compound  case  theory  remark  result
bare W(110)  inhibitor layer of (diethylamino)trimethylsilane (bound by SiMe3(NEt2) → SiC7H18N* + ½ H2), 1.48 nm² cell  r2SCAN+rVV10  this method missed its lab check on layers' densities and losses  saturation uptake per unit area, until sites run out or further molecules gain over 0.9 eV less than the first 2.0 molecules per nm²
amorphous Si3N4 with 4.3 NH2 and 4.3 NH per nm²  inhibitor layer of trimethoxy(phenyl)silane (bound by SiPh(OMe)3 + H* → SiC8H11O2* + CH4O), 1.16 nm² cell  rev-vdW-DF2//r2SCAN+rVV10  r2SCAN+rVV10 missed its lab check on layers' densities and losses; one patch of a glass that a learned potential made; the slab has a lower form; this layer may not form  saturation uptake per unit area, until sites run out or further molecules gain over 0.5 eV less than the first 1.7 molecules per nm²
methylated amorphous SiO2 with 2.8 Si-CH3/nm² and 1.4 OH/nm² (model of SiOCH)  inhibitor layer of phenylphosphonic acid (bound by PhPO3H2 + OH* → PC6H6O3* + H2O), 1.45 nm² surface unit cell  r2SCAN+rVV10  this method missed its lab check on layers' densities and losses; another form might fill its gaps; one patch of a glass that a learned potential made; the slab may have a lower form; this layer may not form  saturation uptake per unit area, until sites run out or further molecules gain over 0.6 eV less than the first 0.7 molecules per nm²
amorphous Al2O3 with 7.2 OH per nm²  inhibitor layer of pyridine (bound by pyridine → pyridine*), 1.11 nm² cell  HSE06-D3(BJ)//r2SCAN+rVV10  r2SCAN+rVV10 missed its lab check on layers' densities and losses; one more molecule would fit; one patch of a glass that a learned potential made; the slab has a lower form  saturation uptake per unit area, until sites run out or further molecules gain over 0.5 eV less than the first 1.8 molecules per nm²
pristine Cu(111)  inhibitor layer of butanethiol (bound by BuSH → C4H9S* + ½ H2), 1.48 nm² surface unit cell  optB88-vdW//r2SCAN+rVV10  r2SCAN+rVV10 missed its lab check on layers' densities and losses  saturation uptake per unit area, until sites run out or further molecules gain over 1.1 eV less than the first 6.1 molecules per nm²
aminated (001) surface of monoclinic HfO2 with bridging NH2 and OH densities of 3.8 and 3.8 nm⁻², respectively  inhibitor layer of butanethiol (bound by BuSH + NH2* → C4H9S* + NH3), 1.06 nm² surface unit cell  ωB97M-V//r2SCAN+rVV10  r2SCAN+rVV10 missed its lab check on layers' densities and losses; the slab has a lower form  saturation uptake per unit area, until sites run out or further molecules gain over 0.5 eV less than the first 3.8 molecules per nm²
clean (100)-oriented TiN surface  inhibitor layer of ethanethiol (bound by EtSH → C2H5S* + ½ H2), 1.78 nm² surface unit cell  r2SCAN+rVV10  this method missed its lab check on layers' densities and losses  saturation uptake per unit area, until sites run out or further molecules gain over 0.6 eV less than the first 5.0 molecules per nm²
pristine Ru(0001)  inhibitor layer of ethanethiol (bound by EtSH → C2H5S* + ½ H2), 1.57 nm² surface unit cell  optB88-vdW//r2SCAN+rVV10  r2SCAN+rVV10 missed its lab check on layers' densities and losses  saturation uptake per unit area, until sites run out or further molecules gain over 1.9 eV less than the first 6.3 molecules per nm²
pristine Mo(110)  inhibitor layer of 1-hexyne (bound by BuCCH → C6H9* + ½ H2), 1.54 nm² surface unit cell  RPBE//r2SCAN+rVV10  r2SCAN+rVV10 missed its lab check on layers' densities and losses  saturation uptake per unit area, until sites run out or further molecules gain over 2.0 eV less than the first 4.6 molecules per nm²